First-principles data

Compound  Space group  System  Theory  Density of states within about 0.2 eV of the Fermi energy [states/eV per atom]
Ti₃In₂Ga₃  P6̄m2  in the unit cell of Sc₃In₂Ga₃  LDA  0.837